Simulation summary

Calculations on the H_i-N_O associate in HfO2 [Pca2_1, No. 29] (charge +1, spin 1/2, on the O site with 3 Hf at a mean 2.10 Å, about C1 symmetry, nucleus: Hf with 6 O at 2.05 to 2.20 Å, 1 N at 2.13 Å and 1 H at 2.56 Å, 2.13 Å from the atom with the most spin) with r²SCAN on HSE06 geometries (remark: this charge is never the stable one; the electron may be partly the host's own) yield a N↑ − N↓ in the atom's Voronoi cell of -0.006 electrons.
Calculations on La on Zr's site next to W on Hf's site in HfZrO4 [Pc] (polar orthorhombic phase, Hf and Zr in alternate (001) planes, charge -2, spin 3/2, about C1 symmetry, nucleus: Hf with 7 O at 2.04 to 2.25 Å, 3.41 Å from the atom with the most spin) with DD-PBE0 on HSE06 geometries yield a N↑ − N↓ in the atom's Voronoi cell of 0.009 electrons.